Computed values

Task: estimate the transition-state theory on r2SCAN+rVV10 result for the reaction P=O + H2 → P(H)-OH of one molecule with one P=O bond in P2O5-SiO2 glass with an atomic ratio Si:P of 8:1 (model composition Si32P4O74) (at one 1.45 Å bond picked as typical, with the attacked P bonded to O at 1.45, O at 1.57, O at 1.58 and O at 1.58 Å, and the double bond's O to 1 P) (remark: not checked against measurements; the glass is a bond-switching model; no tunnelling or back reaction).
Answer: log₁₀(k0/s⁻¹) at 25 °C, with the zero-point term absorbed into the prefactor k0 11.2, log10 rate coefficient (s⁻¹, molecule already at the bond, 400 °C) -5.5, log₁₀ of the pseudo-first-order rate constant per bond in s⁻¹, in equilibrium with gas at 1 bar and 400 °C -9.9, log₁₀(k0/s⁻¹) at 400 °C, with the zero-point term absorbed into the prefactor k0 11.2, log10 rate coefficient (s⁻¹, molecule already at the bond, 900 °C) 1.4 and log₁₀ of the pseudo-first-order rate constant per bond in s⁻¹, in equilibrium with gas at 1 bar and 900 °C -3.0

Q: What does r2SCAN+rVV10 give for the band of the C-O stretch of CO bonded to Ru (the higher in wavenumber of 2 such; one mode per cell) at the reacting site after the step Ru(dmbd)(CO)3 → Ru(dmbd)(CO)2* + CO (dmbd = 2,3-dimethylbutadiene) on α-Al2O3(0001) (hydroxylated, bridging OH: 15.3 nm⁻²) (1.4 nm² cell) (remark: not checked against measurements; the product may have lower forms)?
A: The integrated IR absorption intensity per cell, polarised along the surface normal is 3.0 km/mol.

Task: estimate the optB88-vdW//rev-vdW-DF2 result for the surface reaction Ir(CH2CHCH2)(CO)3_ads → Ir(CH2CHCH)(CO)3_ads + H_ads on single-crystal Ir(111) (remark: the same calculation in rev-vdW-DF2 missed its lab check; the barrier may be far too high, as the path may not begin at the reactant's lowest pose; it probably has a faster way to split).
Answer: transition-state level on the energy profile, with the gas-phase reactant as zero -3.02 eV

Q: What does rev-vdW-DF2 give for an ordered monolayer of the thiol C6H6S (R-SH → RS* + ½ H2, R = phenyl) on bare Ti(0001) surface (4.49 molecules per nm², 2 per cell) (remark: this kind of calculation missed its lab check; r2SCAN+rVV10's magnetism here may be an artefact; such tilts were far too large; a ring has leant over, and binds through its carbons; without spin, though the layer may be magnetic)?
A: The mean chain tilt from the substrate normal is 48.5 °.